First-principles data

Compound & Space group & Case & Method & Result \\
\hline
NbW3S4Se4 & Imm2 & +1% uniaxial strain along [001] & HSEsol & density of states within about 0.4 eV of the Fermi level 0.228 states/eV per atom \\
V2CSb & P63/mmc & +1.5% biaxial strain in the (0001) plane & HSE06 & calculated band gap 0.00 eV \\